First-principles data

Task: estimate the PBE result for MgZnSe2 in P63mc.
Answer: electron effective mass m* 0.13 m_0

Q: What does SCAN give for zinc-blende ZnSe in F-43m?
A: The electron effective mass m* is 0.12 m_0.
When ZnSe (F-43m) is measured, the electron mass is 0.16 m_e (zone-centre band edge, estimated for 0 K).

Q: What does LDA give for Na3As-type lithium phosphide ((11$\bar{2}$0)-plane biaxial strain: +2%)?
A: The electron effective mass m* is 0.29 m_0.

Task: estimate the PBEsol result for wurtzite AlP in P63mc.
Answer: electron effective mass m* 0.32 m_0

Task: estimate the LDA result for cubic BaPb$_3$Se$_4$ in Pm$\bar{3}$m, No. 221.
Answer: electron effective mass m* 0.11 m_0

Task: estimate the PBEsol result for zinc-blende ZnS in F-43m.
Answer: electron effective mass m* 0.17 m_0
As measured, ZnS (F-43m) has an electron mass of 0.34 m_e (cubic).

Task: estimate the PBEsol result for Li8Te3O in Pm-3m.
Answer: electron effective mass m* 0.38 m_0

Task: estimate the optB88-vdW result for PbCl2 in Fm-3m.
Answer: electron effective mass m* 0.49 m_0

Task: estimate the AM05 result for Mg3P2 in P-3m1.
Answer: electron effective mass m* 0.33 m_0

Q: What does r2SCAN give for rhombohedral ordered Sc$_{0.5}$In$_{0.5}$N in R$\bar{3}$m, No. 166?
A: The electron effective mass m* is 0.47 m_0.

Q: What does WC give for rock-salt lead selenide?
A: The electron effective mass m* is 0.12 m_0.
When PbSe (Fm-3m) is measured, the electron mass is 0.07 m_e (300 K).

Task: estimate the WC result for cubic Cs$_4$FH$_3$ in Pm$\bar{3}$m, No. 221.
Answer: electron effective mass m* 0.43 m_0